According to scalar-relativistic r²SCAN, an isolated Al⁰–Ti⁰ atom pair (lowest-energy state found, separate α and β spatial orbitals) has an expectation value of the total spin-squared operator S² at r = 1.6 Å of 0.77, an expectation value of the total spin-squared operator S² at r = 1.8 Å of 8.76, an expectation value of the total spin-squared operator S² at r = 2 Å of 8.76 and an expectation value of the total spin-squared operator S² at r = 2.2 Å of 8.75.
At the r²SCAN-D4//ωB97X-D3(BJ) level, the gas-phase dissociative electron attachment e⁻ + furan → C4H3O (SMILES [c]1ccoc1) + H⁻ (remark: not checked against measurements) shows a reaction threshold energy from thermochemistry at 0 K of 4.22 eV.
According to harmonic transition-state theory on r²SCAN+rVV10//rev-vdW-DF2, SiF* + H* → HF* + Si* on Rh(111) (remark: the same calculation in rev-vdW-DF2 missed its lab check on barriers; the slab's lower magnetic state isn't used) has a common logarithm of the rate constant of the forward reaction in s⁻¹ per site, at 200 °C and unit coverages of -13.3, a common logarithm of the rate constant of the forward reaction in s⁻¹ per site, at 300 °C and unit coverages of -8.6, a common logarithm of the rate constant of the forward reaction in s⁻¹ per site, at 400 °C and unit coverages of -5.3 and a log10 of the backward rate constant in site⁻¹ s⁻¹ at 300 °C and unit coverages of 9.2.
At the HSE06 on r²SCAN geometries level, an O atom (bonded to 3 In and 1 Zn at 2.09 to 2.16 Å) in low-density non-crystalline InGaZnO4 (mass density 5.53 g/cm³) (undefected host, quenched structure no. 3) (remark: such values missed their lab check; a learned potential made the glass) shows a ¹⁷O NMR quadrupolar coupling parameter C_Q of -3.07 MHz.
According to r²SCAN+rVV10, the etch step (*O)2Si(OH)2 + H2O(g) + NH3(g) → (*O)Si(OH)3 + *OH + NH3(g) (H2O breaking the Si-O back bond, with NH3 as the proton's relay; once the site has reacted with 1 H2O) on SiO2(101) surface in the α-cristobalite phase with a silanol number of 4.9 OH/nm² (single silanols) (cell area 1.63 nm²) (remark: this method missed its lab check on barriers; a higher saddle may lie on the way; the saddle covers only a later part of the step; the saddle covers only part of the step) has a ΔE‡_rev (adsorbed products → TS) of 0.42 eV.
According to LAK ΔSCF on r²SCAN geometries, an In atom (with a share of the trapped electrons; neighbours O at 2.15, 2.18, 2.19 and 2.28 Å; nearest metal In at 2.81 Å; 3.21 Å from the defect) at interstitial H (charge -1; as a hydroxyl; nearest metals Ga at 2.3 Å, In at 2.4 Å, In at 2.6 Å, Zn at 2.7 Å and In at 2.7 Å) in amorphous multicomponent oxide with In, Ga and Zn cations in a mole ratio of 4:1:1 (remark: not checked against measurements; a learned potential made the glass; metals trap two of the electrons, and in HSE06 such forms are almost never as stable as charge +1; without the cell's charged background, about 0.2 eV higher per unit of positive charge) has an In 3d XPS binding energy shift vs. the mean over In atoms in the defect-free film of -0.28 eV.
At the r²SCAN-D4//ωB97X-D3(BJ) level, gaseous AlH(NEt2) (name: (diethylamido)hydridoaluminium) (remark: not checked against measurements) shows a vertical ionisation energy (VIE) of 7.33 eV, an adiabatic ionization energy (AIE) of 6.17 eV, a VEA of 0.42 eV, an adiabatic electron affinity (AEA) of 0.93 eV and a vertical detachment energy of the anion of 1.20 eV.
According to transition-state theory on rev-vdW-DF2//r²SCAN+rVV10, the reaction AsH3(g) + H* → AsH2* + H2(g) (exchange with a surface group; the two bonds swap partners) at a surface Ge atom next to Ge on H-covered Si(001)-2×1 (2.36 nm² cell) (remark: not checked against measurements) has a decadic logarithm of the rate per available site in 1/s, from the gas phase over the barrier, at 1 Torr and 400 °C of -8.2, a decadic logarithm of the rate per available site in 1/s, from the gas phase over the barrier, at 1 Torr and 600 °C of -5.5, a decadic logarithm of the rate per available site in 1/s, from the gas phase over the barrier, at 1 Torr and 800 °C of -3.8 and a decadic logarithm of the rate per available site in 1/s, from the gas phase over the barrier, at 1 Torr and 1000 °C of -2.6.
According to r²SCAN+rVV10, a Pca2_1 ZrO2 (111) slab in vacuum (8 cation layers) (P along c, adsorption of 1 OH⁻ on the P+ surface and 1 H⁺ on the P− surface per 46 Å²) (remark: not checked against measurements) has an average M–OH distance for OH bridging 2 metal centers on the P− side of 2.22 angstrom and an average Bader charge of OH coordinated to 2 cations on the negatively polarized surface of -0.72 e.
At the PBEsol on r²SCAN+rVV10 geometries level, N-bonded H_i⁺ at the (11-20) 180° domain wall in w-AlN (armchair-type inversion boundary, defect charge +1, wall area per defect 107 Å²) (remark: not checked against measurements; the defect partly reverses its neighbours; uncorrected for its images' field, which can attract the wall) shows a defect-to-DW binding energy (positive means attraction) of 0.464 eV and a magnitude of ΔE between the domains on either side of the wall of 0.000 eV.
According to r²SCAN-D4/SMD//B3LYP-D4, the scission of the Si–O bond in the borosilicate glass model cluster SiF3-OB(OH)2 by aqueous OH⁻ (plus 3 explicit H2O, etchant conc. 1 M, proceeding associatively) (remark: this method missed its lab check; the change with temperature is unreliable) has a common logarithm of the transition-state theory (TST) rate per bond per second in 1 molar etchant at 80 °C of 5.1.
According to HSE06 on r²SCAN geometries, silicon (Fd-3m) (tensile axis ∥ [110], all other σ_ij = 0) (remark: on a coarse k-mesh that may miss the band edges) has a band gap at the r2SCAN maximum stress of 0.00 eV.